Simulation summary

Compound; Theory; Remark; Result
Ta dissolved in Cu at 580°C under −0.3 GPa; DFT-PBEsol; positive pressure is hydrostatic tension; "solute-vacancy binding energy 0.0480 eV; solute's relaxation volume 7.84 Å³; attempt frequency 3.53 THz"
tin in copper at 325°C; VASP (PBE); -; "solute-vacancy binding energy 0.393 eV; exchange barrier 0.372 eV; solute's relaxation volume 11.8 Å³; log10 of the solute's D in cm²/s -14.76"
Tl in Cu at 200 °C; DFT-PBEsol; -; "solute-vacancy binding energy 0.407 eV; exchange barrier 0.295 eV; solute's relaxation volume 11.5 Å³"
Sb dissolved in Cu at 380°C under −0.8 GPa; VASP (PBE); positive pressure is hydrostatic tension; "solute-vacancy binding energy 0.522 eV; exchange barrier 0.445 eV; activation energy of the solute's diffusion 1.44 eV; log10 of the solute's D in cm²/s -13.17"